Calculated properties

We ran HSE06 ΔSCF on r²SCAN+rVV10 geometries on an O atom (in C3H5O2; bonded to C, and to Hf of the surface; one of 2 alike) of reacted EtCOOH (split into C3H5O2 (on Hf) and H (on O)) on bare monoclinic HfO2(-111) (coverage 0.76 per nm²) (remark: its lab check passed, but had no case like this; other products may be lower) and found that its binding energy E_b of the oxygen 1s level with respect to the vacuum level of the surface without adsorbates (calibrated to one measured line) is 537.15 eV and its XPS chemical shift of O 1s from the substrate component is 1.66 eV.

When a surface O atom (bonded to H and Si, and to Mn of the adsorbate; level with the adsorbate-free surface's top heavy atom) beside the adsorbed product of the step O-Mn(EtCp)* + H2S → O-Mn(SH)* + EtCpH (earlier: Mn(EtCp)2 binds at O-H and loses EtCp as EtCpH) on α-cristobalite SiO2 (101) with silanol number α_OH = 4.9 nm⁻² (single silanols) (θ = 0.61 nm⁻²) is calculated with r²SCAN ΔSCF on r²SCAN+rVV10 geometries (remark: its lab check passed, but had no case like this; the product may have lower forms), the binding energy E_b of the oxygen 1s level with respect to the vacuum level of the surface without adsorbates (calibrated to one measured line) is 539.09 eV, the XPS chemical shift of O 1s from the substrate component is 1.12 eV, the O 1s core-level shift excluding final-state screening, relative to the same line of the substrate is 0.80 eV and the relaxation contribution to the O 1s chemical shift with respect to the substrate peak is 0.32 eV.